DFT results

According to rev-vdW-DF2, ordered Hf0.25Zr0.75Cl2 in R3m, #160 has a theoretical direct gap Eg,dir of 0.898 eV.

At the HSE06 level, ordered In0.5Al0.5P in Pmm2, #25 shows a theoretical direct gap Eg,dir of 2.189 eV. In the lab, In0.5Al0.5P (alloy, F-43m) shows a smallest direct gap of 2.61 eV (film, 6e+17 carriers per cm³, p-type cladding layer in laser structure, photoreflectance).

At the GW (G0W0 from HSE06) level, Cu2In2SO3 in Cm, #8 shows a theoretical direct gap Eg,dir of 2.124 eV.

At the RS-DDH level, the barium strontium gallium oxide BaSrGa4O8 in P-31m, #162 shows a theoretical direct gap Eg,dir of 5.810 eV.

At the vdW-DF3-opt1 level, Ca2Y2AgAuSe2Te4 in Amm2, #38 (lattice fixed to that of Sr2Y2AgAuSe2Te4) shows a theoretical direct gap Eg,dir of 0.829 eV.

According to r²SCAN, 3R delafossite YCuO2 has a theoretical direct gap Eg,dir of 2.951 eV.

At the GW (G0W0 from HSE06) level, CsPbTlCl6 in P312 shows a theoretical direct gap Eg,dir of 5.018 eV.

According to PBEsol+D3(BJ), Rb2AgAlBr6 in Fm-3m has a theoretical direct gap Eg,dir of 1.085 eV.